[WC] Fe7Ni intermetallic [P4/mmm]: density of states within about 0.4 eV of the Fermi energy = 1.070 states/eV per atom, spin polarisation in the vicinity of the Fermi level = -4.20 %, maximum local spin moment = 2.438 μ_B
[vdW-DF] Mo3S5Te [Cm], sheet, 2 layers (remark: doubtful): conduction band minimum below the vacuum level = 3.68 eV
[HSE] TiO [P-62m], Ag substituting for Ti (3-fold site), 1 in 18: energy of substitution = 5.65 eV
[HSE] GdCuGa3 intermetallic [I4mm], (100) slab, slab thickness = 8.2 Å: work function φ = 4.18 eV
[r²SCAN] cesium rubidium palladium hydride CsRbPdH4 [P-4n2]: Debye temperature from elastic wave velocities = 146.8 K
[PET-OMat-S (machine-learned potential)] VSn2 intermetallic [P6222]: C44 = 52.44 GPa, ν (Hill average) = 0.248, polycrystalline longitudinal sound velocity = 4.277 km s⁻¹, S-wave velocity of the polycrystalline material = 2.476 km s⁻¹, Debye temperature from elastic wave velocities = 302.4 K
[r2SCAN+SOC] LaGa3 intermetallic [C2/m], (100) slab, slab thickness = 10.9 Å: work function φ = 3.75 eV
[GGA-PBEsol] Co2NiAg intermetallic [P4mm]: lattice constant a = 2.594 angstrom, lattice constant c = 7.114 angstrom, density ρ = 9.865 g/cm^3, ⟨d_NN⟩ = 2.449 angstrom, separation of the closest pair of atoms = 2.384 angstrom